DFT results

vacuum-separated Hf0.5Zr0.5O2 (101) slab containing 2 cation planes and constructed from the tetragonal structure (space group P42/nmc), 3.6 x 3.6 x 5.2 Å reference cell for hkl, interleaved Hf and Zr planes, uncovered surfaces
functional: r²SCAN+rVV10
remark: not checked against measurements
effective coordination number in cation layer 1 (counted from the face with the higher vacuum level): 6.4
effective coordination number in cation layer 2 (counted from the face with the higher vacuum level): 6.4

OH-terminated amorphous SiO2 (4.1 OH nm⁻²), C atom (in a molecule with no bond to the surface; bonded to 2 O and C) of intact adsorbed acetic acid, adsorbed at a surface density of 0.69 × 10¹⁴ per cm²
functional: r²SCAN on r²SCAN+rVV10 geometries
remark: one small patch, and a learned potential made the glass; the surface is metastable, as it has a lower form
Bader charge of C (ground state): 1.56 e
Bader charge of C (with the core hole, counting its charge): 0.47 e
adsorbate's gain of Bader electrons with the core hole (which overstates the charge transfer): 0.10

the reaction SiH4* → SiH3* + H* on Mo(110) precovered with 6.2 Br per nm², 1.12 nm² cell
functional: rev-vdW-DF2
Si-H distance in the transition state (breaking bond): 2.03 Å
magnitude of the transition state's imaginary frequency (rigid slab): 385 cm-1
net Bader charge on the adsorbate in the transition state: -0.62 e
zero-point correction to the forward barrier: -0.05 eV

Sc-site P at the [001] symmetric tilt Σ5 (310) boundary in the L1₂ intermetallic Al3Sc, Sc-site substitution at the loosest site, GB area per solute 1.06 nm²
functional: r²SCAN
remark: not checked against measurements; the solute relaxes over 1 Å off that site
segregation energy from a substitutional site in bulk Al3Sc (negative if bound): -0.83 eV

loss of one Br atom from adsorbed AlH2Br to the surface, forming AlH2* and Br*, on Al-terminated Al3Ta(110)
functional: rev-vdW-DF2
Al-Br distance in the transition state (breaking bond): 4.67 Å
magnitude of the transition state's imaginary frequency (rigid slab): 14 cm-1
net Bader charge on the adsorbate in the transition state: -1.10 e
zero-point correction to the forward barrier: -0.04 eV

diamond cubic silicon (space group Fd-3m, #227), zirconium in an interstitial position (Zr_i), N↑ − N↓ equivalent to 3 μB at q = +1 and 2 μB at q = 0
functional: r²SCAN
remark: the spin is unsure
mass-weighted displacement ΔQ between the charge states (+1/0): 0.71 amu^½ Å
largest displacement of an atom between the charge states (+1/0): 0.04 Å

β-gallia (space group C2/m, #12), complex formed by fluorine on the oxygen site and a missing oxygen atom (FO–VO), in the energetically most favorable arrangement on its migration route
functional: PBEsol
remark: a rival form or path lies close; not checked against measurements
lowest principal value of the elastic dipole (positive if it expands the crystal) (charge +1, Fermi level at the valence band top): -8.7 eV
middle principal value of the elastic dipole (positive if it expands the crystal) (charge +1, Fermi level at the valence band top): -1.1 eV
highest principal value of the elastic dipole (positive if it expands the crystal) (charge +1, Fermi level at the valence band top): 1.5 eV

h-BN-like ZnO with 16.7% Sr substitution on the cation sublattice, layers constrained to be planar, zero pressure, one Zn40Sr8O48 SQS
functional: r²SCAN+rVV10
remark: not checked against measurements
lattice constant a: 3.520 Å
lattice constant c: 4.639 Å

monoclinic hafnium dioxide (space group P21/c, #14), complex formed by an oxygen interstitial and an oxygen interstitial (O_i–O_i), charge +1, spin 1/2, about C1 symmetry, nucleus: O with 1 O at 1.37 Å and 3 Hf at 2.21 to 2.82 Å, part of the defect and with the most spin
functional: PBEsol on HSE06 geometries
remark: the sign means little, as η is near 1
quadrupole coupling eQVzz/h of ¹⁷O: 12.2 MHz

electron-induced loss of a singly charged iodine cation from gas-phase TiClI leaving neutral TiCl and 2 free electrons
functional: PBE0-D3(BJ)//ωB97X-D3(BJ)
remark: not checked against measurements; includes a large, rough spin-orbit shift
thermochemical threshold energy at 0 K: 13.92 eV

the gas-phase reaction CoCp(CO)(PH3) → CoCp(CO) + PH3
functional: PBE0-D3(BJ)
remark: this method missed its lab check
bond dissociation enthalpy at 298 K: 83.8 kJ/mol
reaction entropy at 298 K and 1 bar: 169 J/(mol K)

reaction H2* + Cl* → HCl* + H* on Al-terminated θ-CuAl2(001) precovered with 9.6 Cl per nm², periodic surface cell of 1.46 square nanometres
functional: rev-vdW-DF2
remark: not checked against measurements; the surface itself rearranges; an adsorbed state may be short-lived; the layer has a lower arrangement that the search missed; may include a further rebuilding of the surface
reaction energy (each species adsorbed separately): 0.58 eV

interstitial H in a-InGaZnO4 cooled at a rate of 3 K ps⁻¹, charge -1, H bonded to an O whose neighbours are Zn at 1.93 Å, Zn at 2.04 Å, In at 2.23 Å, next O at 1.6 Å from the H
functional: r²SCAN
remark: a learned potential made the glass; this method's wavenumbers just missed their lab check
harmonic O-H stretch wavenumber: 2993 cm-1
O-H bond length: 0.999 Å
Bader charge of H: 0.63 e

Ir (space group Fm-3m), Ag on Ir's site at the 1/2⟨110⟩ 60° dislocation, Burgers vector 1/2⟨110⟩, line along ⟨110⟩, glide plane (111), one defect per 8.1 Å of line
functional: PBEsol
distance from Ag to its nearest atom (in the bulk): 2.74 Å
Löwdin charge of Ag (in the bulk): 0.51 e

amorphous SiO2 between Ru(0001) electrodes with 1.1 more O per nm², Si atom (bonded to 4 O at 1.61 to 1.65 Å; 2.7 Å into the amorphous SiO2 from the electrode's outer plane) in a stack
functional: LAK ΔSCF on r²SCAN geometries
remark: atoms' shifts narrowly missed their lab check; one small model of the interface; the oxide's binding energies are probably too high
core-level Si 2p binding energy (from the Fermi level, calibrated to one measured line): 102.17 eV

gaseous BH2(SiMe3), name: (trimethylsilyl)borane
functional: binary-encounter-Bethe (BEB) theory on Hartree-Fock orbitals with an ωB97M-V threshold
remark: not checked against measurements
peak total electron-impact ionization cross section: 14.9 Å²
electron energy at the peak of the ionization cross section: 69 eV